- Sr₂CaMgC₄O₁₂ (No. 6): r2SCAN meta-GGA mixing energy relative to SrCaC₂O₆ and SrMgC₂O₆ in the Pmc21 structure -9.092 meV atom⁻¹